orthorhombic BaSrCuO3 in Pmmn, orthorhombic, SL with (m, n) = (2, 2) by HSE06 hybrid DFT (remark: doubtful) -> net spin moment 0.0 Bohr magnetons per atom
rhombohedral AgAuC2O6 in R-3, rhombohedral, SL with (m, n) = (1, 1) by DFT (PBEsol) -> formation energy per atom -0.8 eV atom⁻¹